According to DD-PBE0 on HSE06 geometries, Hf on Si's site next to O on N's site in beta-Si3N4 (P63/m) (charge 0, spin 1/2, on the N site with 3 Si at a mean 1.73 Å, about Cs symmetry, nucleus: Si with 4 N at 1.73 to 1.74 Å, 4.64 Å from the atom with the most spin) (remark: this charge is never the stable one; the isotropic part lacks core polarization) has an isotropic ²⁹Si hyperfine coupling a of -43.3 MHz and an axial ²⁹Si hyperfine coupling b (A∥ = a + 2b) of -2.52 MHz. At the PBEsol on HSE06 geometries level, the Au_Si defect in 3C-carborundum (F-43m) (3C polytype, charge 0, spin 3/2, about Td symmetry, nucleus: Si with 4 C at 1.89 Å, 4.36 Å from the atom with the most spin, mean of 6 alike) (remark: the isotropic part lacks core polarization) shows an isotropic ²⁹Si hyperfine coupling a of 0.34 MHz and an axial ²⁹Si hyperfine coupling b (A∥ = a + 2b) of -0.09 MHz. At the HSE level, the Ag_Si defect in zinc blende Si0.5Ge0.5 (an ordered alloy, charge -2, spin 1/2, about C1 symmetry, nucleus: Si with 4 Ge at 2.40 to 2.41 Å, 6.01 Å from the atom with the most spin) (remark: the isotropic part lacks core polarization) shows an isotropic ²⁹Si hyperfine coupling a of -25.9 MHz and an axial ²⁹Si hyperfine coupling b (A∥ = a + 2b) of -4.09 MHz. According to r2SCAN on HSE06 geometries, the Ga_Si–S_Si pair in elemental silicon (charge 0, spin 1/2, about C3v symmetry, nucleus: Si with 4 Si at 2.35 to 2.36 Å, 3.86 Å from the atom with the most spin, mean of 3 alike) (remark: probably depends on the cell's size; the isotropic part lacks core polarization) has an isotropic ²⁹Si hyperfine coupling a of -11.2 MHz and an axial ²⁹Si hyperfine coupling b (A∥ = a + 2b) of -0.72 MHz. According to PBEsol on HSE06 geometries, Ga on Si's site next to S on O's site in alpha-quartz SiO2 (P3221) (charge +2, spin 1/2, about C1 symmetry, nucleus: Si with 3 O at 1.58 to 1.60 Å and 1 S at 2.35 Å, 2.35 Å from the atom with the most spin) (remark: the isotropic part lacks core polarization) has an isotropic ²⁹Si hyperfine coupling a of 18.9 MHz and an axial ²⁹Si hyperfine coupling b (A∥ = a + 2b) of 0.66 MHz. At the r2SCAN on HSE06 geometries level, the P_Si–V_Si pair in hafnium(IV) silicate (I41/amd) (charge 0, spin 1/2, about C1 symmetry, nucleus: Si with 4 O at 1.62 to 1.63 Å, 2.9 Å from the atom with the most spin) (remark: the isotropic part lacks core polarization) shows an isotropic ²⁹Si hyperfine coupling a of -0.08 MHz and an axial ²⁹Si hyperfine coupling b (A∥ = a + 2b) of -0.50 MHz. At the PBEsol on HSE06 geometries level, the F_O–P_Si pair in zircon (ZrSiO4) (charge -1, spin 1/2, about C1 symmetry, nucleus: Si with 4 O at 1.60 to 1.63 Å, 3.65 Å from the atom with the most spin) (remark: this charge is never the stable one; the isotropic part lacks core polarization) shows an isotropic ²⁹Si hyperfine coupling a of -9.96 MHz and an axial ²⁹Si hyperfine coupling b (A∥ = a + 2b) of -0.48 MHz. At the HSE level, the Mn_Si defect in sinoite (disilicon dinitride oxide) (charge 0, spin 3/2, about C1 symmetry, nucleus: Si with 1 O at 1.62 Å and 3 N at 1.70 to 1.73 Å, 3.02 Å from the atom with the most spin) (remark: the isotropic part lacks core polarization) shows an isotropic ²⁹Si hyperfine coupling a of -6.66 MHz and an axial ²⁹Si hyperfine coupling b (A∥ = a + 2b) of -0.75 MHz.